DFT results

compound  functional  remark  activation energy for Au self-interstitial migration along [22-1] [eV]
Au self-diffusion along the Σ9 (114)[1-10] symmetric tilt grain boundary in fcc Au  r²SCAN  this method missed its lab check; may depend on the cell's width  0.35